Within HSE06, a neutral Hf vacancy defect (site 3 of 3) in triclinic Hf3Zr3CN3 (P1) (30-site supercell, all Δμ = 0 relative to the elemental phases) (remark: doubtful: it includes the strain energy of another functional's geometry) is found to have a formation energy of 2.97 eV. Within r2SCAN, neutral C at an interstitial site in tetragonal Sc3Pd12Sb (P4/mmm) (periodic cell with 32 atoms) is found to have a density of states within about 0.4 eV of the Fermi level of 0.339 states/eV per atom. A free-standing 2D crystal of orthorhombic GeSbTe (Pnna) (1-layer slab) was studied in HISS, where its electron effective mass equals 1.22 electron masses. Within LDA, a tetragonal Sn5SSe4(001) slab (I4/mmm) (film thickness 14.8 Å) is found to have an ionization energy of 4.17 eV. Within LDA+U, the (001) surface of ErTiGe (P4/nmm) (7.6 Å film) is found to have a calculated band gap of 0.00 eV. A (101)-oriented film of Nb2Co (≈10-Å-thick layer) was studied in LDA, where its density of states within about 0.2 eV of the Fermi level equals 1.174 states/eV per atom. A neutral C vacancy (site 2 of 2) in V8GaC4 (P-1) (26-atom cell, from the pure elements) was studied in LDA (remark: doubtful: it includes the strain energy of another functional's geometry), where its formation energy equals 2.81 eV. Within LDA, a neutral Ge vacancy defect (site 1 of 11) in orthorhombic SnGe15 (Amm2) (Sn-rich case, periodic cell with 32 atoms) (remark: doubtful: it includes the strain energy of another functional's geometry) is found to have a formation energy of 2.40 eV. Within PBEsol, a neutral B vacancy defect (3-fold site) in monoclinic CaB2S4 (Cc) (42-site supercell, all Δμ = 0 relative to the elemental phases) is found to have a formation energy of 2.24 eV. A (100)-oriented film of NbFe4B2 (around 8 Å in thickness, indices relative to the ordered structure's axes, outermost Fe exchanged for Os) was studied in MS-PBEl, where its calculated band gap equals 0.00 eV. Within LAK, Mo-site Nb in D019 MoIr3 (25% Nb doping) is found to have a density of states within about 0.4 eV of the Fermi level of 0.530 states/eV per atom. Pd-site Cu in cubic DyPdBi (F-43m) (1 in every 8 substituted) was studied in PBEsol (remark: doubtful: the cells may be in different spin or electronic states, so their differences needn't come from the stated change), where its density of states within about 0.4 eV of the Fermi level equals 1.734 states/eV per atom, its net spin moment of the cell equals 37.97 μB and its largest spin moment on one atom equals 4.703 μB. The (010) surface plane of monoclinic aluminum telluride (Al2Te3) (Cc) (film thickness 19.0 Å) was studied in LDA, where its electron affinity equals 3.96 eV. Within vdW-DF3-opt2, Cu-site Au (site 3 of 3) in tetragonal AgCu3Zn4 (P4/mmm) (1 in every 12 substituted) (remark: doubtful: it includes the strain energy of another functional's geometry) is found to have a substitution energy of -0.14 eV. Within r2SCAN, tetragonal Zr10AlSnSb4 (I422) is found to have a lattice constant a of 11.19 Å and a lattice constant c of 5.602 Å. Within optPBE-vdW, Ag substituting for Si in orthorhombic PtSi (Pnma) (1 in 16) is found to have a density of states within about 0.4 eV of the Fermi level of 0.235 states/eV per atom. Within SCAN+rVV10, a tetragonal Ta2MoO6(001) slab (P42/mnm) (film thickness 17.0 Å) is found to have a calculated band gap of 0.00 eV. Bi substituting for Se (site 5 of 8) in Ga3AlSe4 (P3m1) (1 in 24) was studied in SevenNet-l3i5+D3(BJ) (machine-learned potential), where its substitution energy equals 1.80 eV. N-site F (site 4 of 8) in monoclinic ZnN6 (C2) (2.78% F doping) was studied in PBEsol, where its net spin moment of the cell equals 2 μB and its largest spin moment on one atom equals 0.593 μB. Within PBEsol, hexagonal TaRu5 (P-62m) is found to have a formation energy of -0.09 eV per atom. monoclinic Ca2Pd2AsP (Cm) was studied in PET-OMat-S (machine-learned potential), where its volume equals 21.2 Å³ per atom. Within HSE06, a neutral Cu vacancy defect (next to 3 Ca, 3 Cu and 4 Ga) in triclinic Ca3Cu8Ga3 (P-1) (28-site supercell, all Δμ = 0 relative to the elemental phases) (remark: doubtful: it includes the strain energy of another functional's geometry) is found to have a formation energy of 0.72 eV. trigonal FrMnO6At (P312) was studied in r2SCAN+rVV10 (remark: not the ground state), where its largest spin moment on one atom equals 2.552 μB. B substituting for C in LaCo3CuC (P6/mmm) (1 in 6) was studied in r2SCAN, where its density of states within about 0.4 eV of the Fermi level equals 0.772 states/eV per atom. Within HSE06, the (100) surface of CaRh2Ge2 (P4/nmm) (8.4 Å film) (remark: doubtful: it includes the strain energy of another functional's geometry) is found to have a surface energy of 1.21 J/m². Ni-site Au in orthorhombic SrPtNiGa2 (Cmme) (1 in every 6 substituted) was studied in r2SCAN+SOC, where its density of states within about 0.4 eV of the Fermi level equals 0.500 states/eV per atom. Sc-site Ti (13-fold site) in rhombohedral Sc3Ge2 (R-3) (1 in every 18 substituted) was studied in BEEF-vdW (remark: doubtful: it includes the strain energy of another functional's geometry), where its substitution energy equals 0.51 eV. Within r2SCAN, a monoclinic Sr4SbBr5(100) slab (C2/m) (film thickness 9.2 Å) is found to have a surface energy of 0.17 J/m². Within LDA, the (010) surface plane of monoclinic molybdenum diarsenide (MoAs2) (C2/m) (film thickness 9.8 Å) is found to have a density of states within about 0.2 eV of the Fermi level of 0.548 states/eV per atom. rhombohedral PtNi6 (R-3) was studied in r2SCAN+rVV10, where its magnetic moment equals 0.71 μB per atom. Within OFR2, As-site Sn (next to 1 As and 3 Re) in cubic Re3As7 (Im-3m) (1 in every 28 substituted) is found to have a density of states within about 0.4 eV of the Fermi level of 0.418 states/eV per atom. Neutral interstitial Ti in orthorhombic hafnium titanate (HfTiO4) (Pnc2) (periodic cell with 24 atoms) was studied in PBEsol (remark: doubtful), where its net spin moment of the cell equals 0.409 μB and its largest spin moment on one atom equals 0.203 μB.